Calculations on Se in Al48N48 at −1% strain with HSE (32% exact exchange) yield an energy of formation from the unstrained binaries of 14 meV per cation.